| Formula | Case | Method | Remark | Result |
|---|---|---|---|---|
| bare (111) face of copper | reaction HfCl4 → HfCl3* + Cl* at a full inhibitor layer of thiophene (bound by thiophene → C4H3S* + ½ H2; 4.7 per nm²), lateral cell area 1.48 nm², under 10 Pa of gas | transition-state theory on rev-vdW-DF2//r2SCAN+rVV10 | not checked against measurements; the inhibitors move aside, over an unknown barrier; the product can fall back, so it assumes a further step that takes 1 s; with estimated vibrations | log10 of the net rate per site in s⁻¹ at 150 °C, ignoring competing reactions -23.7; log10 of the net rate per site in s⁻¹ at 250 °C, ignoring competing reactions -21.5; log10 of the net rate per site in s⁻¹ at 350 °C, ignoring competing reactions -20.0 |
| Co(0001) precovered with one monolayer of H in threefold fcc hollows | reaction Mo(CO)6 → Mo(CO)5* + CO*, lateral cell area 0.84 nm², under 10 Pa of gas | transition-state theory on rev-vdW-DF2//r2SCAN+rVV10 | this method missed its lab check on sticking probabilities; another reaction may be faster; the product can fall back, so it assumes a further step that takes 1 s | log10 of the net rate per site in s⁻¹ at 150 °C, ignoring competing reactions -16.6; log10 of the net rate per site in s⁻¹ at 250 °C, ignoring competing reactions -16.0; log10 of the net rate per site in s⁻¹ at 350 °C, ignoring competing reactions -15.7; log10 of the net rate per site in s⁻¹ at 450 °C, ignoring competing reactions -15.3 |
| amorphous SiO2 with 4.1 OH per nm² | reaction Ru(tmm)(CO)3 → Ru(tmm)(CO)2* + CO (Ru(tmm)(CO)3 = tricarbonyl(trimethylenemethane)ruthenium) at a full inhibitor layer of (dimethylamino)dimethyl(3,3,3-trifluoropropyl)silane (bound by SiMe2(C2H4CF3)(NMe2) + H* → SiC5H10F3* + C2H7N; 2.1 per nm²), less one molecule per cell,, 1.45 nm² cell, gas at 10 Pa | transition-state theory on rev-vdW-DF2//r2SCAN+rVV10 | not checked against measurements; one patch of a glass that a learned potential made; the slab has a lower form; with estimated vibrations | log10 of the net rate per site in s⁻¹ at 150 °C, ignoring competing reactions -17.3; log10 of the net rate per site in s⁻¹ at 250 °C, ignoring competing reactions -14.3; log10 of the net rate per site in s⁻¹ at 350 °C, ignoring competing reactions -12.3 |
| Si(100)-(2×1), with one H on each dimer atom, carrying the product of Ru(chd)(CO)3 → Ru(chd)(CO)2* + CO | reaction RuH(chd)(CO)2* + H2 → RuH(chd)(CO)(H2)* + CO, lateral cell area 1.18 nm², under 10 Pa of gas | transition-state theory on r2SCAN+rVV10 | not checked against measurements; an unconfirmed saddle; other bonds change too; the saddle may be that of another motion; with estimated vibrations | log10 of the net rate per site in s⁻¹ at 150 °C, ignoring competing reactions -19.7; log10 of the net rate per site in s⁻¹ at 250 °C, ignoring competing reactions -15.5; log10 of the net rate per site in s⁻¹ at 350 °C, ignoring competing reactions -12.6; log10 of the net rate per site in s⁻¹ at 450 °C, ignoring competing reactions -10.5 |
| amorphous HfO2 with 6.7 OH per nm² | reaction O-[C3H9Si]* + Hf(OiPr)4 → O-Hf(OiPr)3* + [C3H9Si]OiPr (Hf(OiPr)4 = tetraisopropoxohafnium) at a full inhibitor layer of (dimethylamino)trimethylsilane (bound by SiMe3(NMe2) + H* → SiC3H9* + C2H7N; 2.5 per nm²), less one molecule per cell,, 1.19 nm² cell, gas at 10 Pa | transition-state theory on HSE06-D3(BJ)//r2SCAN+rVV10 | not checked against measurements; an upper limit; one patch of a glass that a learned potential made; with estimated vibrations | log10 of the net rate per site in s⁻¹ at 150 °C, ignoring competing reactions 4.1; log10 of the net rate per site in s⁻¹ at 250 °C, ignoring competing reactions 4.1; log10 of the net rate per site in s⁻¹ at 350 °C, ignoring competing reactions 4.0 |
| bare (110) face of tungsten | reaction [C6H5N]H* + SiH2I2 → [C6H5N]SiH2I* + HI at a full inhibitor layer of aniline (bound by aniline → C6H6N* + ½ H2; 2.7 per nm²), lateral cell area 1.48 nm², under 10 Pa of gas | transition-state theory on r2SCAN+rVV10 | not checked against measurements; from a constrained structure, not a true saddle; other bonds change too; with estimated vibrations | log10 of the net rate per site in s⁻¹ at 250 °C, ignoring competing reactions 4.1 |
| hydrogen-passivated Si0.5Ge0.5(100)-(2×1) surface with a single H on every dimer atom | reaction Ge-H* + Ru(tmm)(CO)3 → Ge-Ru(CO)3(tmm·H)* (Ru(tmm)(CO)3 = tricarbonyl(trimethylenemethane)ruthenium), lateral cell area 1.22 nm², under 10 Pa of gas | transition-state theory on r2SCAN+rVV10 | this method missed its lab check on sticking probabilities; a higher saddle may lie on the way; an unconfirmed saddle; from a constrained structure, not a true saddle; one random arrangement of the alloy | log10 of the net rate per site in s⁻¹ at 250 °C, ignoring competing reactions -10.7; log10 of the net rate per site in s⁻¹ at 350 °C, ignoring competing reactions -8.9; log10 of the net rate per site in s⁻¹ at 450 °C, ignoring competing reactions -7.8 |
| pristine TiN(100) | reaction [C6H6N]* + GaMe3 → Me* + [C6H6N]GaMe2 (GaMe3 = trimethylgallium) at a full inhibitor layer of aniline (bound by aniline → C6H6N* + ½ H2; 4.5 per nm²), lateral cell area 1.78 nm², under 10 Pa of gas | transition-state theory on r2SCAN+rVV10 | not checked against measurements; a higher saddle may lie on the way; from a constrained structure, not a true saddle; with estimated vibrations | log10 of the net rate per site in s⁻¹ at 150 °C, ignoring competing reactions -24.9; log10 of the net rate per site in s⁻¹ at 250 °C, ignoring competing reactions -20.5; log10 of the net rate per site in s⁻¹ at 350 °C, ignoring competing reactions -17.5 |
| hydroxylated rutile SnO2(110), with 4.7 terminal OH and 4.7 bridging OH per nm² | reaction O-H* + RuCp2 → O-Ru(C5H5)* + CpH (RuCp2 = bis(cyclopentadienyl)ruthenium), 1.29 nm² cell, gas at 10 Pa | transition-state theory on rev-vdW-DF2//r2SCAN+rVV10 | this method missed its lab check on sticking probabilities; an electron probably moves on adsorption; other bonds change too; sensitive to the slab's thickness | log10 of the net rate per site in s⁻¹ at 150 °C, ignoring competing reactions -17.1; log10 of the net rate per site in s⁻¹ at 250 °C, ignoring competing reactions -12.9; log10 of the net rate per site in s⁻¹ at 350 °C, ignoring competing reactions -10.1; log10 of the net rate per site in s⁻¹ at 450 °C, ignoring competing reactions -8.2 |
| amorphous MoO3 with 4.1 × 10¹⁴ OH/cm² (model of Mo native oxide) | reaction C2H5O* + H2O → EtOH + OH* at a full inhibitor layer of ethanol (bound by EtOH + OH* → C2H5O* + H2O; 3.4 per nm²), lateral cell area 1.46 nm², under 10 Pa of gas | transition-state theory on HSE06-D3(BJ)//r2SCAN+rVV10 | r2SCAN+rVV10 missed its lab check on layers' densities and losses; one patch of a glass that a learned potential made; the loss may only thin the layer | log10 of the net rate per site in s⁻¹ at 150 °C, ignoring competing reactions -2.7; log10 of the net rate per site in s⁻¹ at 250 °C, ignoring competing reactions -2.1; log10 of the net rate per site in s⁻¹ at 350 °C, ignoring competing reactions -1.7; log10 of the net rate per site in s⁻¹ at 450 °C, ignoring competing reactions -1.4 |
| clean NiSi(010) (Pnma setting, b the shortest axis) | reaction RuCp2 → C10H9Ru* + H* (by C-H scission; RuCp2 = bis(cyclopentadienyl)ruthenium), lateral cell area 1.13 nm², under 10 Pa of gas | transition-state theory on r2SCAN+rVV10 | this method missed its lab check on sticking probabilities; a higher saddle may lie on the way; assumes that the H is carried off; crowded by its periodic images; the adsorbed molecule has a nearly broken bond; the slab has a lower form; with estimated vibrations | log10 of the net rate per site in s⁻¹ at 150 °C, ignoring competing reactions -4.2; log10 of the net rate per site in s⁻¹ at 250 °C, ignoring competing reactions -1.0; log10 of the net rate per site in s⁻¹ at 350 °C, ignoring competing reactions 1.1; log10 of the net rate per site in s⁻¹ at 450 °C, ignoring competing reactions 2.6 |
| Cu2O(100) with 5.6 bridging OH per nm² (a model of copper's native oxide) | reaction O-H* + HfCl4 → O-HfCl3* + HCl at a full inhibitor layer of bis(dimethylamino)dimethylsilane (bound by SiMe2(NMe2)2 + H* → SiC4H12N* + C2H7N; 1.4 per nm²), less one molecule per cell,, 1.43 nm² cell, gas at 10 Pa | transition-state theory on optB88-vdW//r2SCAN+rVV10 | not checked against measurements; from a constrained structure, not a true saddle; the true top may be higher; with estimated vibrations | log10 of the net rate per site in s⁻¹ at 150 °C, ignoring competing reactions 4.1; log10 of the net rate per site in s⁻¹ at 250 °C, ignoring competing reactions 4.1; log10 of the net rate per site in s⁻¹ at 350 °C, ignoring competing reactions 4.1 |
| Mo(110) with a (2×1) array of threefold-coordinated O adatoms at a coverage of 0.5 ML | reaction [C4H9S]* + MoO2Cl2 → Cl* + [C4H9S]MoO2Cl at a full inhibitor layer of butanethiol (bound by BuSH → C4H9S* + ½ H2; 5.0 per nm²), lateral cell area 1.82 nm², under 10 Pa of gas | transition-state theory on r2SCAN+rVV10 | not checked against measurements; from a constrained structure, not a true saddle; the separated products may be too high; the top may be a constrained point on the way into the layer; with estimated vibrations | log10 of the net rate per site in s⁻¹ at 250 °C, ignoring competing reactions -7.8; log10 of the net rate per site in s⁻¹ at 400 °C, ignoring competing reactions -6.2; log10 of the net rate per site in s⁻¹ at 550 °C, ignoring competing reactions -5.1 |
| bare Ru(0001) | reaction Ru(EtCp)2 → C14H17Ru* + H* (by C-H scission; Ru(EtCp)2 = bis(ethylcyclopentadienyl)ruthenium) at a full inhibitor layer of p-toluidine (bound by toluidine → C7H8N* + ½ H2; 1.9 per nm²), less one molecule per cell,, 1.57 nm² cell, gas at 10 Pa | transition-state theory on r2SCAN+rVV10 | not checked against measurements; a higher saddle may lie on the way; assumes that the H is carried off; with estimated vibrations | log10 of the net rate per site in s⁻¹ at 150 °C, ignoring competing reactions -0.1; log10 of the net rate per site in s⁻¹ at 250 °C, ignoring competing reactions 2.4; log10 of the net rate per site in s⁻¹ at 350 °C, ignoring competing reactions 3.8 |
| bare (111) face of platinum | reaction [C4H9S]* + MoCl5 → Cl* + [C4H9S]MoCl4 at a full inhibitor layer of butanethiol (bound by BuSH → C4H9S* + ½ H2; 5.4 per nm²), lateral cell area 1.67 nm², under 10 Pa of gas | transition-state theory on r2SCAN+rVV10 | not checked against measurements; a lower path may exist; each molecule is taken to wait as the bound ion; from a constrained structure, not a true saddle; the adsorbed precursor is ionized, so this holds only at about one per cell; the separated products may be too high; the top may be a constrained point on the way into the layer; with estimated vibrations | log10 of the net rate per site in s⁻¹ at 250 °C, ignoring competing reactions -7.3; log10 of the net rate per site in s⁻¹ at 400 °C, ignoring competing reactions -5.8; log10 of the net rate per site in s⁻¹ at 550 °C, ignoring competing reactions -4.9 |
| amorphous Si3N4, surface groups: 4.3 NH2/nm² + 4.3 NH/nm² | reaction N-H* + NiCp2 → N-Ni(C5H5)* + CpH (NiCp2 = bis(cyclopentadienyl)nickel), lateral cell area 1.16 nm², under 10 Pa of gas | transition-state theory on ωB97M-V//r2SCAN+rVV10 | r2SCAN+rVV10 missed its lab check on sticking probabilities; a lower path may exist; a spin crossing wasn't calculated; its edge-sharing tetrahedra may be unusually reactive; one patch of a glass that a learned potential made; the slab has a lower form | log10 of the net rate per site in s⁻¹ at 150 °C, ignoring competing reactions -16.1; log10 of the net rate per site in s⁻¹ at 250 °C, ignoring competing reactions -13.5; log10 of the net rate per site in s⁻¹ at 350 °C, ignoring competing reactions -11.7; log10 of the net rate per site in s⁻¹ at 450 °C, ignoring competing reactions -10.3 |
| bare W-terminated (0001) WC | reaction MoO2Cl2 → MoO2Cl* + Cl* at a full inhibitor layer of (dimethylamino)trimethylsilane (bound by SiMe3(NMe2) → SiC4H12N* + CH3*; 1.1 per nm²), lateral cell area 0.88 nm², under 10 Pa of gas | transition-state theory on optB88-vdW//r2SCAN+rVV10 | not checked against measurements; an upper limit; with estimated vibrations | log10 of the net rate per site in s⁻¹ at 250 °C, ignoring competing reactions 4.2; log10 of the net rate per site in s⁻¹ at 400 °C, ignoring competing reactions 4.2; log10 of the net rate per site in s⁻¹ at 550 °C, ignoring competing reactions 4.1 |
| hydroxylated (0001) surface of wurtzite ZnO with 5.6 bridging OH groups per nm² | reaction Ru(EtCp)2 → Ru(EtCp)* + EtCp* (Ru(EtCp)2 = bis(ethylcyclopentadienyl)ruthenium) at a full inhibitor layer of butanethiol (bound by BuSH + OH* → C4H9S* + H2O; 5.5 per nm²), lateral cell area 1.44 nm², under 10 Pa of gas | transition-state theory on rev-vdW-DF2//r2SCAN+rVV10 | not checked against measurements; from a constrained structure, not a true saddle; the final products' energy is unknown; the polar slab has an unscreened field; with estimated vibrations | log10 of the net rate per site in s⁻¹ at 150 °C, ignoring competing reactions -118.9; log10 of the net rate per site in s⁻¹ at 250 °C, ignoring competing reactions -96.3; log10 of the net rate per site in s⁻¹ at 350 °C, ignoring competing reactions -81.0 |
| w-CoO(0001) with a bridging OH density of 5.7 × 10¹⁴ cm⁻² (Co native oxide model) | reaction C4H9S* + H2O → BuSH + OH* at a full inhibitor layer of butanethiol (bound by BuSH + OH* → C4H9S* + H2O; 5.7 per nm²), lateral cell area 1.40 nm², under 10 Pa of gas | transition-state theory on rev-vdW-DF2//r2SCAN+rVV10 | r2SCAN+rVV10 missed its lab check on layers' densities and losses; includes a rearrangement of the surface; may be too slow, as its settled product isn't used; this method nearly closes the oxide's gap | log10 of the net rate per site in s⁻¹ at 150 °C, ignoring competing reactions -7.8; log10 of the net rate per site in s⁻¹ at 250 °C, ignoring competing reactions -5.0; log10 of the net rate per site in s⁻¹ at 350 °C, ignoring competing reactions -3.2; log10 of the net rate per site in s⁻¹ at 450 °C, ignoring competing reactions -2.1 |